Simulation summary

β-Si3N4(0001) with 6.0 NH2 and 6.0 NH per nm², band of the scissor of NH2 bonded to two Si (one mode per cell) at the reacting site before the step N-MoF5* + N2H4 → N-MoF4(NHNH2)* + HF (earlier: MoF6 binds at N-H and loses F as HF; one surface proton had also moved), 1.5 nm² cell by DFT (PBEsol) (remark: not checked against measurements) => infrared intensity (per cell, field normal to the surface) 11 km/mol